Computed values

Ti2Ir2Zn (space group #127) by TM (remark: doubtful: it includes the strain energy of another functional's geometry) → formation energy from the elements -0.54 eV/atom